crystal, space group, functional, remark, hole mass (harmonic mean over directions) [m_e]
tetragonal NaAg2AsO4, I-42m, HISS, doubtful, 2.946